Simulation summary

| formula | space group | system | method | remark | result |
|---|---|---|---|---|---|
| HfPdPb | F-43m | - | LDA | - | softest optical mode frequency at q = 0 (negative if unstable) 131.6 cm⁻¹ |
| SnCd5S2Se4 | C2/m | - | PET-MAD-S 1.6 (machine-learned potential) | - | bulk modulus K 62 GPa |
| CsRb2I3Br6 | C2/m | - | HSE06 | - | ΔEf -1.08 eV atom⁻¹ |
| CrB-type tantalum monoboride | - | +1% equibiaxial strain in (001) | r2SCAN | - | electronic DOS in a window of about ±0.2 eV centered on the Fermi energy 0.204 states/eV per atom; Fermi velocity averaged over the Fermi surface 6.822 10⁵ m/s; E_strain 4.241 meV/atom; mean biaxial stress (tension positive) 6.008 GPa |
| elemental selenium (Se) | C2221 | under uniaxial strain of +1% in the [100] direction | r2SCAN+D3(BJ) | doubtful: it relaxed to a cell whose proportions differ from the given one's by over 8% | E_strain 0.003 meV/atom; axial stress under uniaxial loading (tensile positive) 0.368 GPa |
| La6Sn3S2 | I4/mmm | - | r2SCAN | - | theoretical E_gap 0.00 eV |
| AlB2-type plutonium diboride | P6/mmm | under uniaxial strain of +2% in the [0001] direction | PBEsol | not the ground state | theoretical E_gap 0.00 eV |
| ZrO2 | Pca21 | - | PBEsol | - | hole effective mass (harmonic mean over directions) 1.928 m0 |
| HfZr2N | Cmc21 | -4.5% equibiaxial strain in (010) | r2SCAN | - | unit-cell edge length a 3.087 Å; b 17.60 Å; lattice parameter c 4.965 Å; theoretical density 9.233 g cm⁻³; average nearest-neighbor distance 2.208 Å; shortest N–X distance (X in the first shell) 2.145 Å |
| Zr4Ag3Au5 | I4mm | - | PBEsol | - | volume per atom 18.6 Å³/atom |
| In5N3As2 | R3m | - | PET-OMAD-S (machine-learned potential) | - | volume per atom 19.9 Å³/atom |
| dimagnesium germanide (Mg2Ge) | Pnma | - | PBEsol | - | volume per atom 19.9 Å³/atom |
| Fe6CoNi3 | P4mm | - | MEAM (force field) | - | volume per atom 11.5 Å³/atom |
| cubic CaVO3 | Pm-3m | - | LDA | - | electronic DOS in a window of about ±0.2 eV centered on the Fermi energy 0.306 states/eV per atom; spin polarization near the Fermi level 5.53 % |
| In5AlN6 | Pm | - | BEEF-vdW | - | volume per atom 15.3 Å³/atom |
| Re4S5Se2Te | P3m1 | - | TASK | - | electronic DOS in a window of about ±0.4 eV centered on the Fermi energy 0.729 states/eV per atom |
| TaPtSi | F-43m | - | RPA@r2SCAN | - | ΔEf -0.28 eV atom⁻¹ |
| Na3CrO4 | I-42m | - | CHGNet 0.3.0 (machine-learned potential) | - | volume per atom 14.4 Å³/atom |
| InGa4N5 | Cm | - | PBEsol | - | volume per atom 12.1 Å³/atom |
| α-titanium | P63/mmc | - | WC | - | electronic DOS in a window of about ±0.2 eV centered on the Fermi energy 1.178 states/eV per atom; Fermi velocity averaged over the Fermi surface 2.486 10⁵ m/s |
| MoCu | Pnma | - | HISS | doubtful: it includes the strain energy of another functional's geometry | ΔE (vs. Pmma phase) 15.11 meV/atom |
| Ti3Rh4Ni | P4/mmm | - | r2SCAN | - | ΔEf -0.69 eV atom⁻¹ |
| Mg2BeZn2Te5 | I-4m2 | under uniaxial strain of -0.8% in the [110] direction | MS0 | - | volume per atom 29.1 Å³/atom |
| ReO3-type titanous fluoride | - | - | PBEsol+SOC | - | theoretical E_gap 0.00 eV |